DFT results

Compound  Space group  Method  Remark  E_f [eV/atom]
tetragonal Hf3Mn2Pd  No. 123  SevenNet-0 (machine-learned potential)  -  -0.42
tetragonal SnCd2HgS4  No. 121  DFT-PBEsol  -  -0.37
cubic ordered Ga0.5Al0.5Ni  No. 225  PET-OMat-S (machine-learned potential)  -  -0.51
hexagonal Tl4SiC4  No. 186  DFT-PBEsol  -  1.39
tetragonal Ta8Pt  No. 139  SCAN+rVV10  doubtful: it includes the strain energy of another functional's geometry  -0.24
PbTiP2O8  C2/m  DFT (r2SCAN)  -  -2.60
orthorhombic NbCu2  No. 71  LDA+SOC  doubtful: it includes the strain energy of another functional's geometry  0.14
trigonal Sn4GeSi7  No. 156  DFT (r2SCAN)  -  0.18